Ru at the Σ13 (320)[001] symmetric tilt grain boundary in fcc Cu, substituting for Cu 1.7 Å from the boundary plane, one solute atom per 0.69 nm² / r²SCAN (remark: this method missed its lab check) / solute segregation energy, referenced to a substitutional site in bulk Cu (negative values favour segregation): 0.00 eV